methylated amorphous SiO2 as a model for SiOCH, with 2.8 Si–CH3 nm⁻² and 1.4 OH nm⁻², reaction O-H* + Ru(C6H6)(chd) → O-Ru(C6H6)(chd·H)* (Ru(C6H6)(chd) = (benzene)(1,3-cyclohexadiene)ruthenium), 1.45 nm² supercell, gas pressure 10 Pa by transition-state theory on ωB97M-V//r²SCAN+rVV10 (remark: r2SCAN+rVV10 missed its lab check on sticking probabilities; a lower path may exist; one patch of a glass that a learned potential made; the product can fall back, so it assumes a further step that takes 1 s; the slab may have a lower form) -> log10 of the net rate per site in s⁻¹, ignoring competing reactions (150 °C) -7.6, log10 of the net rate per site in s⁻¹, ignoring competing reactions (250 °C) -9.1, log10 of the net rate per site in s⁻¹, ignoring competing reactions (350 °C) -10.2, log10 of the net rate per site in s⁻¹, ignoring competing reactions (450 °C) -10.9
amorphous Al2O3 film surface with an areal OH density of 7.2/nm², reaction [C5H9O2]* + MoO2Cl2 → Cl* + [C5H9O2]MoO2Cl* at a full inhibitor layer of pivalic acid (bound by tBuCOOH + OH* → C5H9O2* + H2O; 3.6 per nm²), 1.11 nm² supercell, gas pressure 10 Pa by transition-state theory on r²SCAN+rVV10 (remark: not checked against measurements; a higher saddle may lie on the way; an unconfirmed saddle; one patch of a glass that a learned potential made; the product can fall back, so it assumes a further step that takes 1 s; the slab has a lower form; with estimated vibrations) -> log10 of the net rate per site in s⁻¹, ignoring competing reactions (250 °C) -21.5, log10 of the net rate per site in s⁻¹, ignoring competing reactions (400 °C) -19.7, log10 of the net rate per site in s⁻¹, ignoring competing reactions (550 °C) -18.5
bare ruthenium(0001), reaction MoO2Cl2 → MoO2Cl* + Cl* at a full inhibitor layer of (dimethylamino)trimethylsilane (bound by SiMe3(NMe2) → SiC5H14N* + ½ H2; 1.9 per nm²), less one molecule per cell,, 1.57 nm² supercell, gas pressure 10 Pa by transition-state theory on rev-vdW-DF2//r²SCAN+rVV10 (remark: not checked against measurements; an upper limit; with estimated vibrations) -> log10 of the net rate per site in s⁻¹, ignoring competing reactions (250 °C) 4.2, log10 of the net rate per site in s⁻¹, ignoring competing reactions (400 °C) 4.2, log10 of the net rate per site in s⁻¹, ignoring competing reactions (550 °C) 4.1
amorphous Si3N4, surface groups: 4.3 NH2/nm² + 4.3 NH/nm², reaction N-H* + HfCp2Cl2 → N-Hf(C5H5)2Cl* + HCl (HfCp2Cl2 = dichlorobis(cyclopentadienyl)hafnium) at a full inhibitor layer of acetylacetone (enol) (bound by Hacac + NH2* → C5H7O2* + NH3; 3.4 per nm²), less one molecule per cell,, 1.16 nm² supercell, gas pressure 10 Pa by transition-state theory on r²SCAN+rVV10 (remark: not checked against measurements; from a constrained structure, not a true saddle; its edge-sharing tetrahedra may be unusually reactive; one patch of a glass that a learned potential made; the products lie above the transition state; the slab has a lower form; with estimated vibrations) -> log10 of the net rate per site in s⁻¹, ignoring competing reactions (150 °C) -24.1, log10 of the net rate per site in s⁻¹, ignoring competing reactions (250 °C) -19.7, log10 of the net rate per site in s⁻¹, ignoring competing reactions (350 °C) -16.9
clean TiN(100) surface, reaction MoCp2H2 → MoH2(C5H5)* + C5H5* (MoCp2H2 = bis(cyclopentadienyl)dihydridomolybdenum) at a full inhibitor layer of aniline (bound by aniline → C6H6N* + ½ H2; 4.5 per nm²), 1.78 nm² supercell, gas pressure 10 Pa by transition-state theory on rev-vdW-DF2//r²SCAN+rVV10 (remark: not checked against measurements; from a constrained structure, not a true saddle; its electronic state is in doubt; the final products' energy is unknown; the inhibitors move aside, over an unknown barrier; with estimated vibrations) -> log10 of the net rate per site in s⁻¹, ignoring competing reactions (150 °C) -50.9, log10 of the net rate per site in s⁻¹, ignoring competing reactions (250 °C) -41.3, log10 of the net rate per site in s⁻¹, ignoring competing reactions (350 °C) -34.8
hydroxyl-covered (-111) face of monoclinic-phase HfO2 with 2.3 singly coordinated and 2.3 bridging OH species per nm², reaction O-H* + HfCl4 → O-HfCl3* + HCl, 1.31 nm² supercell, gas pressure 10 Pa by transition-state theory on r²SCAN+rVV10 (remark: this method missed its lab check on sticking probabilities; the saddle may be that of another motion; with estimated vibrations) -> log10 of the net rate per site in s⁻¹, ignoring competing reactions (150 °C) 2.7, log10 of the net rate per site in s⁻¹, ignoring competing reactions (250 °C) 4.1, log10 of the net rate per site in s⁻¹, ignoring competing reactions (350 °C) 4.1, log10 of the net rate per site in s⁻¹, ignoring competing reactions (450 °C) 4.0
bare tungsten(110), reaction Hf(NMe2)4 → Hf(NMe2)3* + NMe2* (Hf(NMe2)4 = tetrakis(dimethylamido)hafnium) at a full inhibitor layer of methanethiol (bound by MeSH → CH3S* + ½ H2; 8.1 per nm²), 1.48 nm² supercell, gas pressure 10 Pa by transition-state theory on rev-vdW-DF2//r²SCAN+rVV10 (remark: not checked against measurements; from a constrained structure, not a true saddle; the final products' energy is unknown; with estimated vibrations) -> log10 of the net rate per site in s⁻¹, ignoring competing reactions (150 °C) -63.9, log10 of the net rate per site in s⁻¹, ignoring competing reactions (250 °C) -53.1, log10 of the net rate per site in s⁻¹, ignoring competing reactions (350 °C) -45.7